Computed values

Calculations on a C atom (in C4H10Ga; bonded to 2 H, C and Ga; one of 2 alike) of the adsorbed product of the step O-H* + GaEt3 → O-GaEt2* + C2H6 on hydroxylated rutile SnO2(110), with 4.7 terminal OH and 4.7 bridging OH per nm² (coverage 0.78 per nm²) with r²SCAN+rVV10 (remark: the product may have lower forms) yield a shortest bond length C-H of 1.09 Å, a longest bond length C-H of 1.10 Å, a bond length C-C of 1.53 Å, a bond length C-Ga of 1.97 Å and a height above the adsorbate-free surface's top heavy atom of 2.0 Å.
With r²SCAN+rVV10, we obtain for a C atom (bonded to 3 H and C; one of 3 alike) of intact adsorbed tBuOH on clean Rh(111) (coverage 1.01 per nm²) a shortest bond length C-H of 1.09 Å, a longest bond length C-H of 1.10 Å, a bond length C-C of 1.52 Å and a height above the adsorbate-free surface's top heavy atom of 3.3 Å.